At the r2SCAN level, monoclinic HgVTeO6 in #15 shows a K/μ of 1.76, a speed of longitudinal sound waves of 4.15 km s⁻¹, a transverse acoustic velocity of 2.36 km s⁻¹, an average elastic wave velocity vm of 2.62 km s⁻¹, a θD of 329 K and a minimum lattice thermal conductivity κ_min of 0.88 W m⁻¹ K⁻¹.
According to r2SCAN+U shifted to the HSE06 gap, hexagonal RaCoO3 in #194 has a direct absorption onset at α = 1 μm⁻¹ of 3.21 eV, a computed optical absorption onset relative to Eg of 0.52 eV, a direct absorption onset at α = 10 μm⁻¹ of 3.29 eV, an α_dir(589 nm) of 0.00 per μm and an ideal solar cell efficiency η (thickness L = 0.5 μm, direct absorption) of 2.7 %.
At the r2SCAN level, tetragonal CaRh2Al2 in #127 shows a PDOS(EF) of calcium 3d orbitals per eV per atom of Ca of 0.11, a PDOS(EF) of rhodium 4d orbitals per eV per atom of Rh of 0.27 and a PDOS(EF) of aluminum 3p orbitals per eV per atom of Al of 0.25.
According to r2SCAN, orthorhombic Tb3ReO7 in #38 has a K/μ of 1.94, a speed of longitudinal sound waves of 5.23 km s⁻¹, a transverse acoustic velocity of 2.89 km s⁻¹, an average elastic wave velocity vm of 3.22 km s⁻¹, a θD of 407 K and a minimum lattice thermal conductivity κ_min of 1.1 W m⁻¹ K⁻¹.